DFT results

Calculations on tetragonal NiCu$_4$ (110) (space group I4/m) (d$_{slab}$ = 11.9 Å) with HSE06 hybrid DFT yield a work function φ of 4.25 eV. With DFT (PBEsol), we obtain for the (001) surface of Ru5Ir6Co (space group Immm) (11.3 Å film) a work function φ of 5.39 eV. Calculations on tetragonal YGeS (100) (space group P4/nmm) (d$_{slab}$ = 11.2 Å) with HISS+SOC yield a work function φ of 4.33 eV. With r2SCAN+SOC, we obtain for the (0001) surface of RuIr2Si2 (space group P-3m1) (10.2 Å film) a work function φ of 4.86 eV. Calculations on tetragonal Ba$_2$SrIn (110) (space group I-4) (d$_{slab}$ = 10.0 Å) with r2SCAN meta-GGA yield a work function φ of 2.32 eV. With PBEsol+SOC, we obtain for the (100) surface of EuTiO3Cl (space group C2/m) (9.3 Å film) a work function φ of 5.50 eV. With r2SCAN meta-GGA, we obtain for a film, in (110) orientation, of Ba$_3$Ga$_2$ (around 12 angstroms thick, outermost barium swapped out for europium) a work function φ of 2.51 eV. Calculations on tetragonal Ag$_7$Cu$_3$ (110) (space group P4/mmm) (d$_{slab}$ = 4.0 Å) with r2SCAN+rVV10 yield a work function φ of 4.50 eV. Calculations on orthorhombic V$_{11}$Ir (001) (space group Immm) (d$_{slab}$ = 12.5 Å) with OFR2 yield a work function φ of 4.76 eV. Calculations on tetragonal Ca$_2$LaY (110) (space group P4mm) (d$_{slab}$ = 10.5 Å) with r2SCAN meta-GGA yield a work function φ of 2.76 eV. Calculations on orthorhombic ordered Cs$_{0.75}$Na$_{0.25}$Te (010) (space group Immm) (d$_{slab}$ = 9.7 Å) with r2SCAN meta-GGA yield a work function φ of 3.55 eV. With HSE06 hybrid DFT, we obtain for tetragonal MnCo$_2$Ga$_3$ (110) (space group P4/mmm) (d$_{slab}$ = 7.8 Å) (remark: doubtful) a work function φ of 4.34 eV. With DFT (PBEsol), we obtain for L12 Pt$_3$Sn (311) (d$_{slab}$ = 6.0 Å) a work function φ of 4.98 eV. Calculations on a film, in (100) orientation, of AuCu$_2$In$_4$ (~11 Å thick, indexed on the ordered crystal's axes) with HSE06 hybrid DFT yield a work function φ of 4.18 eV. With r2SCAN meta-GGA, we obtain for the (110) surface of V4Mo4Cr (space group I4/mmm) (6.4 Å film) a work function φ of 4.74 eV. With MS-B86bl, we obtain for tetragonal Co$_3$Cu (110) (space group P4/mmm) (d$_{slab}$ = 8.7 Å) a work function φ of 4.31 eV.